First-principles data

Crystal & Symmetry & experiment & Method & Result \\
\hline
KPtSi$_{2}$ & R-3m, no. 166 & - & r²SCAN+rVV10 & density 5.40 g/cm³; cohesive energy E$_{c}$ 4.51 eV atom⁻¹; Fermi-level density of states 0.62 per eV per atom \\
D03 Ti$_{3}$Nb & - & - & r²SCAN & density 5.54 g/cm³; energy relative to the most stable decomposition products 60 meV/atom; cohesive energy E$_{c}$ 5.06 eV atom⁻¹; Fermi-level density of states 1.00 per eV per atom \\
MgZrI$_{4}$ & P3m1, no. 156 & - & r²SCAN+rVV10 & density 5.34 g/cm³; energy relative to the most stable decomposition products 46 meV/atom; cohesive energy E$_{c}$ 3.36 eV atom⁻¹ \\
Ti$_{3}$Fe$_{3}$N & Fd-3m, no. 227 & - & GGA-PBEsol & density 6.69 g/cm³; Fermi-level density of states 1.08 per eV per atom \\
NaAgPdBr6 & R3 & - & r²SCAN+rVV10 & density 4.92 g/cm³; energy relative to the most stable decomposition products 37 meV/atom; cohesive energy E$_{c}$ 2.58 eV atom⁻¹ \\
Sr2Al2O5 & Ima2 & - & r²SCAN & density 4.59 g/cm³; cohesive energy E$_{c}$ 5.99 eV atom⁻¹ \\
Y2Cr3O12 & C2 & - & r²SCAN+U & density 3.03 g/cm³; energy relative to the most stable decomposition products 33 meV/atom \\
NaFeAs & P-62m, no. 189 & - & r²SCAN & density 4.82 g/cm³; energy relative to the most stable decomposition products 182 meV/atom; cohesive energy E$_{c}$ 3.10 eV atom⁻¹; Fermi-level density of states 0.25 per eV per atom \\
MgNi$_{4}$P$_{2}$ & P4$_{2}$/mnm, no. 136 & - & r²SCAN & density 6.33 g/cm³; energy relative to the most stable decomposition products -10 meV/atom; cohesive energy E$_{c}$ 4.44 eV atom⁻¹; Fermi-level density of states 0.46 per eV per atom \\
CoRh2Ir2 & I4/mmm & - & r²SCAN & density 16.12 g/cm³; energy relative to the most stable decomposition products 47 meV/atom; cohesive energy E$_{c}$ 5.95 eV atom⁻¹; Fermi-level density of states 1.14 per eV per atom \\
Hg$_{3}$BeTe$_{2}$Cl$_{4}$ & Cc, no. 9 & - & r²SCAN+rVV10 & density 5.99 g/cm³; energy relative to the most stable decomposition products 5 meV/atom; cohesive energy E$_{c}$ 2.53 eV atom⁻¹ \\
ErMo2Al3Si & Fmm2 & - & r²SCAN & density 6.75 g/cm³; Fermi-level density of states 0.396 per eV per atom \\
SrBiO$_{2}$I & Cmcm, no. 63 & - & r²SCAN+rVV10 & density 6.66 g/cm³; energy relative to the most stable decomposition products -102 meV/atom; cohesive energy E$_{c}$ 4.39 eV atom⁻¹ \\
KBaP5 & Imm2 & - & r²SCAN+rVV10 & density 2.72 g/cm³; energy relative to the most stable decomposition products 200 meV/atom; cohesive energy E$_{c}$ 3.49 eV atom⁻¹; Fermi-level density of states 0.43 per eV per atom \\
YNiAl$_{2}$ & Cmcm, no. 63 & - & r²SCAN & density 4.72 g/cm³; energy relative to the most stable decomposition products -46 meV/atom; cohesive energy E$_{c}$ 4.67 eV atom⁻¹; Fermi-level density of states 0.38 per eV per atom \\
LiSn$_{2}$VO$_{6}$ & R-3, no. 148 & - & r²SCAN+U & density 5.78 g/cm³ \\
Al$_{2}$CrTe$_{4}$ & I4/m, no. 87 & - & r²SCAN & density 4.57 g/cm³; energy relative to the most stable decomposition products 63 meV/atom; cohesive energy E$_{c}$ 3.28 eV atom⁻¹ \\
SrCa$_{3}$Mg$_{2}$P$_{4}$ & P2$_{1}$, no. 4 & - & r²SCAN & density 2.62 g/cm³; energy relative to the most stable decomposition products 55 meV/atom; cohesive energy E$_{c}$ 3.70 eV atom⁻¹ \\
Cs3FeF5 & C2/m & - & r²SCAN+U & density 4.56 g/cm³; energy relative to the most stable decomposition products 129 meV/atom \\
Ba$_{2}$MnTcO$_{6}$ & P-6m2, no. 187 & - & r²SCAN+U & density 6.54 g/cm³; energy relative to the most stable decomposition products 13 meV/atom \\
BaRhSbF & P4/nmm & - & r²SCAN & density 6.88 g/cm³; energy relative to the most stable decomposition products -23 meV/atom; cohesive energy E$_{c}$ 4.81 eV atom⁻¹; Fermi-level density of states 0.35 per eV per atom \\
Rb$_{5}$Tl$_{2}$In$_{2}$I$_{9}$ & P-3m1, no. 164 & - & r²SCAN & density 4.29 g/cm³; energy relative to the most stable decomposition products 17 meV/atom; cohesive energy E$_{c}$ 2.57 eV atom⁻¹ \\
SrCrU$_{2}$N$_{5}$ & Immm, no. 71 & - & r²SCAN & density 9.42 g/cm³; energy relative to the most stable decomposition products -8 meV/atom; cohesive energy E$_{c}$ 5.86 eV atom⁻¹ \\
SrBeSi2N4 & R3 & - & r²SCAN & density 3.62 g/cm³; cohesive energy E$_{c}$ 5.66 eV atom⁻¹ \\
LiBaP & P6$_{3}$/mmc, no. 194 & - & LAK & density 3.72 g/cm³; energy relative to the most stable decomposition products -44 meV/atom \\
NaAg(NO$_{2}$)$_{2}$ & Cm, no. 8 & NaAg(NO2)2 (II, Fdd2): density = 3.26 g/cm³ (298 K) & r²SCAN & density 3.46 g/cm³; energy relative to the most stable decomposition products 148 meV/atom \\
RbVF6 & R-3m & - & r²SCAN+rVV10 & density 3.49 g/cm³; energy relative to the most stable decomposition products 5 meV/atom; cohesive energy E$_{c}$ 4.51 eV atom⁻¹ \\
NdMg$_{6}$Pt$_{3}$ & P-6m2, no. 187 & - & r²SCAN & density 7.04 g/cm³; Fermi-level density of states 0.391 per eV per atom \\
ReF$_{4}$ & I4/mmm, no. 139 & ReF4 (phase not stated): density = 7.49 g/cm³ & r²SCAN+rVV10 & density 7.29 g/cm³; cohesive energy E$_{c}$ 4.48 eV atom⁻¹ \\
TiPtGa & P63/mmc & - & r²SCAN & density 11.33 g/cm³; energy relative to the most stable decomposition products 17 meV/atom; cohesive energy E$_{c}$ 5.29 eV atom⁻¹; Fermi-level density of states 0.43 per eV per atom \\
KB$_{2}$PO$_{6}$ & P2$_{1}$, no. 4 & - & r²SCAN & density 2.91 g/cm³; cohesive energy E$_{c}$ 5.83 eV atom⁻¹ \\
Mg2PtGe & P63/mmc & - & r²SCAN+rVV10 & density 7.40 g/cm³; energy relative to the most stable decomposition products 210 meV/atom; cohesive energy E$_{c}$ 3.84 eV atom⁻¹; Fermi-level density of states 0.252 per eV per atom \\